DFT results

We ran a dielectric-dependent hybrid+SOC on the KNbO3/CaZr0.75Ti0.25O3 heterojunction grown on CaZr0.75Ti0.25O3(001) and found that its Ev(first layer) - Ev(second layer) is 0.407 eV, its calculated band gap of the first layer is 2.93 eV and its calculated band gap of the second layer is 4.99 eV.
We ran a dielectric-dependent hybrid+SOC on the β-Al0.25Ga1.75O3/β-In0.25Ga1.75O3 heterojunction grown on β-Al0.75In0.5Ga0.75O3(010) (remark: this method failed a lab check: barrier for holes) and found that its Ev(first layer) - Ev(second layer) is 0.0922 eV.
When the Al0.4375Ga0.5625N/Al0.8125Ga0.1875N heterojunction grown on AlN(0001) is calculated with HSE06+SOC (remark: this method failed a lab check: barrier for holes), the Ev(first layer) - Ev(second layer) is 0.393 eV.
When β-In0.5Ga1.5O3/β-In0.25Ga1.75O3 on β-In0.5Ga1.5O3(010) is calculated with a dielectric-dependent hybrid+SOC (remark: this method failed a lab check: barrier for holes), the Ev(first layer) - Ev(second layer) is 0.0163 eV.
When the GaSb/In0.0625Al0.4375Ga0.5As0.5Sb0.5 heterojunction grown on In0.0625Al0.4375Ga0.5As0.5Sb0.5(001) is calculated with HSE06+SOC, the Ev(first layer) - Ev(second layer) is 0.649 eV and the calculated band gap of the first layer is 0.682 eV.
When SrZrO3/PbSnO3 on SrZrO3(001) is calculated with a dielectric-dependent hybrid+SOC, the Ev(first layer) - Ev(second layer) is -0.980 eV, the calculated band gap of the first layer is 5.93 eV and the calculated band gap of the second layer is 3.03 eV.
We ran HSE06+SOC on the Si0.09375Ge0.90625/Hg0.1875Zn0.8125S0.6875Se0.125Te0.1875 heterojunction grown on GaAs(110) and found that its Ev(first layer) - Ev(second layer) is 1.33 eV, its calculated band gap of the first layer is 0.745 eV and its calculated band gap of the second layer is 1.84 eV.
We ran HSE06+SOC on Hg0.4375Cd0.5625S/GaAs0.125P0.3125Sb0.5625 on Hg0.4375Cd0.5625S(110) and found that its Ev(first layer) - Ev(second layer) is -1.28 eV, its calculated band gap of the first layer is 1.27 eV and its calculated band gap of the second layer is 0.883 eV.